First-principles data

formula & space group & method & first-neighbor distance r(Y–C) [angstrom] & first-neighbor distance r(Y–Ga) [angstrom] & first-neighbor distance r(Y–Sb) [angstrom] \\
\hline
Y4GaCSb & Cmcm & r²SCAN & 2.38 & 3.07 & 3.11 \\